Calculated properties

Task: estimate the DFT-LDA result for SrTiO3 (perovskite, 4 f.u. cell, 1 Zr in place of Ti) ((001) epilayer lattice-locked to SrMoO3, P1 symmetry, pseudocubic axes ordered a ≤ b, one domain, strain held constant at 0 K) (remark: the same calculation in r2SCAN+rVV10 missed its lab check; for one orientation of the dopants; the cell is polar, so this may be a frozen ferroelectric's response; omits the quantum motion that keeps real SrTiO3 non-polar).
Answer: avg. static dielectric constant κ 79.8, out-of-plane static κ 58.1, static ε_r (E ∥ a) 83.2, static dielectric constant along b 98.0 and total (ionic + electronic) dielectric constant in the c direction 58.1

Task: estimate the transition-state theory on r2SCAN+rVV10 result for the reaction Ru(dmbd)(CO)3 → Ru(dmbd)(CO)2* + CO (Ru(dmbd)(CO)3 = tricarbonyl(2,3-dimethylbutadiene)ruthenium) on Si(100)-(2×1), with one Cl on each dimer atom (1.18 nm² cell, gas at 10 Pa) (remark: this method missed its lab check on sticking probabilities; the saddle may be that of another motion).
Answer: E_a(from adsorbed state, 250 °C) in the Arrhenius rate law 1.82 eV, lg(A/s⁻¹) for the forward reaction of the adsorbed reactant, T = 250 °C 14.1, log10 of the surface reaction rate constant relative to the adsorbed state, k in s⁻¹, T = 250 °C -3.5, log10 of the rate constant of the reverse reaction in s⁻¹ at 250 °C 9.7 and log10 of the reactive uptake coefficient at 250 °C -17.2

Q: What does r2SCAN+rVV10 give for the band of the torsion of OH bonded to Hf (mixed with the Hf-O stretch of OH bonded to Hf; 4 modes per cell) at the reacting site before the step O-H* + HfI4 → O-HfI3* + HI on hydroxylated m-HfO2(-111) (2.3 terminal OH and 2.3 μ-OH per nm²) (supercell cross-section 1.3 nm²) (remark: less sure, as it couples to atoms that were held)?
A: The weight of the assigned motion in the band is 52 %.

Task: estimate the r2SCAN with a full core hole result for an O atom (neighbours Ga at 1.83 Å (which has 4 O), In at 2.08 Å (5 O), Zn at 2.18 Å (4 O), In at 2.36 Å (6 O)) in underdense amorphous InGaZnO4 of density 5.24 g/cm³ (undefected host, quenched structure no. 3, broadening width 1 eV, energies corrected to reproduce the experimental peak in ZnO) (remark: not checked against measurements; a learned potential made the glass).
Answer: O K-edge absorption cross section at the 1st of 3 peaks 0.86 Mb, maximum cross-section σ_max of O K-edge absorption peak 2 of 3 0.83 Mb and O K-edge absorption cross section at the 3rd of 3 peaks 0.40 Mb

Q: What does transition-state theory on rev-vdW-DF2//r2SCAN+rVV10 give for Mo(CO)6 adsorbed on a full inhibitor layer of benzotriazole (bound by benzotriazole → C6H5N3*; 2.0 per nm²), less one molecule per cell, on clean W(110) surface (lateral cell area 1.48 nm², under 10 Pa of gas) (remark: not checked against measurements; with estimated vibrations)?
A: The log10 of the equilibrium site occupancy (fraction of sites) by the intact molecule at 250 °C, neglecting reactions is -11.3.

Task: estimate the PBEsol + Boltzmann transport with a constant relaxation time result for Al3 Zr2 (#43) (structure optimized with r2SCAN, axes chosen so that b > a > c) (remark: the same calculation in r2SCAN missed its lab check on Hall coefficients for a constant mean free path; so anisotropic that a polycrystal's value can lie far from the mean).
Answer: ordinary Hall coefficient R_0 at 295 K in a weak field parallel to a (negative for electron-like carriers) 3.83 ×10⁻¹⁰ m³/C, ordinary low-field Hall coefficient R_H for B ∥ b at 295 K (negative for electrons) 3.14 ×10⁻¹⁰ m³/C, initial slope dρ_H/dB of the ordinary Hall resistivity at 295 K for B ∥ c (negative if electron-like) 5.48 ×10⁻¹⁰ m³/C and direction-averaged initial slope dρ_H/dB of the ordinary Hall resistivity at 295 K (negative if electron-like) 4.15 ×10⁻¹⁰ m³/C

Q: What does CCSD(T)//PBE0-D3(BJ) give for the gas-phase reaction Zn(OtBu)2 + HF → ZnF(OtBu) + tBuOH (remark: not checked against measurements)?
A: The reaction enthalpy at 298 K is -16.6 kJ/mol.

Task: estimate the r2SCAN + defect scattering theory result for off-center H on W's site in WSi2 (I4/mmm) (remark: not checked against measurements; only the initial slope, as a whole at.% may add far less; spin-orbit coupling would change it).
Answer: direction-averaged residual resistivity per atomic percent in the dilute limit 60.0 μΩ cm per at.%, a-axis residual resistivity per atomic percent in the dilute limit 77.4 μΩ cm per at.% and c-axis residual resistivity per atomic percent in the dilute limit 25.0 μΩ cm per at.%

Q: What does r2SCAN+rVV10 give for a slab model of the orthorhombic Pbcn ZrO2 (111) surface (free-standing, 3 cation layers) (indices defined for lattice constants 5.0, 5.6, 5.2 Å, nothing adsorbed) (remark: not checked against measurements; the Pbcn crystal isn't quite a minimum; the film left that phase as it relaxed, and what it became depends on the search)?
A: The average bond length d_avg in cation layer 1 from the surface (mean of both sides of the slab) is 2.106 Å and the average bond length d_avg in cation layer 2 from the surface (mean of both sides of the slab) is 2.127 Å.

Task: estimate the HSE06 (relaxed in HSE06) result for O at an interstitial site in amorphous In-Ga-Zn oxide (In:Ga:Zn = 1:2:1 at. ratio) (at a site where it rests at charge 0 as a peroxide ion, with O bonded to In at 2.14 Å, In at 2.20 Å, and O bonded to Zn at 2.01 Å, Zn at 2.21 Å, In at 2.25 Å, Fermi level at the conduction band minimum, against ½O2) (remark: a learned potential made the glass; not checked against measurements, and a related check on crystals missed; one site in one model).
Answer: defect formation energy, q = 0 0.55 eV, defect formation energy, q = -1 0.40 eV and defect formation energy, q = -2 -1.04 eV

Q: What does transition-state theory on HSE06-D3(BJ)//r2SCAN+rVV10 give for the reaction C5H9O2* + H2 → tBuCOOH + H* at a full inhibitor layer of pivalic acid (bound by tBuCOOH + OH* → C5H9O2* + H2O; 0.7 per nm²) on methylated a-SiO2 (SiOCH model) with 2.8 Si-CH3 and 1.4 OH per nm² (lateral cell area 1.45 nm², under 10 Pa of gas) (remark: r2SCAN+rVV10 missed its lab check on layers' densities and losses; one patch of a glass that a learned potential made; the slab may have a lower form)?
A: The E_a(from adsorbed state, 250 °C) in the Arrhenius rate law is 1.76 eV, the log10 of the surface reaction rate constant relative to the adsorbed state, k in s⁻¹, T = 250 °C is -7.9, the log10 of the rate constant of the reverse reaction in s⁻¹ at 250 °C is 3.6 and the log10 of the reactive uptake coefficient at 250 °C is -19.6.

Q: What does r2SCAN meta-GGA give for C on O's site next to C on O's site in α-Al2O3 (R-3c) (charge -2)?
A: The Bader charge on a single Al atom at 2.6 Å from the defect centre is 2.48 e, the Bader charge on a single O atom at 3.1 Å from the defect centre is -1.69 e, the Bader charge on a single Al atom at 3.1 Å from the defect centre is 2.50 e and the q_Bader(O) averaged over 2 atoms 3.5 Å from the defect center is -1.68 e.